Simulation summary

Q: What does PBE give for a neutral native Br interstitial in vacancy-ordered double perovskite rubidium hexabromoplatinate (36-atom supercell) (remark: doubtful: the moment doesn't fit the electron count, so bands are partly filled on this k-mesh)?
A: The total magnetic moment per cell is 0.832 Bohr magnetons and the largest single-site spin moment (m_max) is 0.169 Bohr magnetons.

Task: estimate the PBE result for a neutral Al monovacancy (next to 2 As and 2 P) in ordered In0.5Al0.5P0.75As0.25 (Amm2, No. 38) (32-atom supercell) (remark: doubtful).
Answer: total magnetic moment per cell 1.03 Bohr magnetons and largest single-site spin moment (m_max) 0.109 Bohr magnetons

Q: What does optB88-vdW give for Mn replacing Cu in gamma-copper(I) bromide (1 out of 16) (remark: doubtful: the moment doesn't fit the electron count, so bands are partly filled on this k-mesh)?
A: The total magnetic moment per cell is 4.473 Bohr magnetons and the largest single-site spin moment (m_max) is 4.022 Bohr magnetons.

Task: estimate the r2SCAN result for Ta replacing Mo in epsilon-molybdenum trioxide (1 out of 8).
Answer: total magnetic moment per cell 1 Bohr magnetons and largest single-site spin moment (m_max) 0.445 Bohr magnetons

Task: estimate the PBE result for B replacing Si (site 2 of 2) in ordered Ge0.25Si0.75O2 (P-4, No. 81) (1 out of 6).
Answer: total magnetic moment per cell 1 Bohr magnetons and largest single-site spin moment (m_max) 0.370 Bohr magnetons

Task: estimate the PBE result for Al replacing Si (site 3 of 4) in GeSi2N4 (Pm, No. 6) (1 out of 8) (remark: doubtful: the moment doesn't fit the electron count, so bands are partly filled on this k-mesh).
Answer: total magnetic moment per cell 0.667 Bohr magnetons and largest single-site spin moment (m_max) 0.194 Bohr magnetons

Task: estimate the PBE result for S substituting for N in GaAl3N4 (P-43m) (1 in 16) (remark: doubtful).
Answer: total magnetic moment per cell 0.000 Bohr magnetons and largest single-site spin moment (m_max) 0.000 Bohr magnetons

Q: What does PBEsol give for Br replacing S (site 2 of 5) in ordered Hg0.2Mg0.8S (Cm, No. 8) (1 out of 15) (remark: doubtful: the moment doesn't fit the electron count, so bands are partly filled on this k-mesh)?
A: The total magnetic moment per cell is 0.556 Bohr magnetons and the largest single-site spin moment (m_max) is 0.053 Bohr magnetons.

Task: estimate the LDA result for a neutral C monovacancy (4-fold site) in PbSi4C5 (I-4, No. 82) (30-atom supercell) (remark: doubtful: the moment doesn't fit the electron count, so bands are partly filled on this k-mesh).
Answer: total magnetic moment per cell 1.099 Bohr magnetons and largest single-site spin moment (m_max) 0.187 Bohr magnetons

Task: estimate the PBEsol result for a neutral Cl antisite on the Ca site in novgorodovaite (CaCH2O3Cl) (32-atom supercell) (remark: doubtful).
Answer: total magnetic moment per cell 0.333 Bohr magnetons and largest single-site spin moment (m_max) 0.088 Bohr magnetons

Q: What does WC give for a neutral F monovacancy (site 2 of 4) in NaSb3F10 (P63, No. 173) (28-atom supercell)?
A: The total magnetic moment per cell is 1 Bohr magnetons and the largest single-site spin moment (m_max) is 0.777 Bohr magnetons.

Q: What does PBE+D3(BJ) give for a neutral Sn monovacancy in ordered Sn0.25Si0.75C (P3m1, No. 156) (32-atom supercell) (remark: doubtful: the moment doesn't fit the electron count, so bands are partly filled on this k-mesh)?
A: The total magnetic moment per cell is 0.876 Bohr magnetons and the largest single-site spin moment (m_max) is 0.797 Bohr magnetons.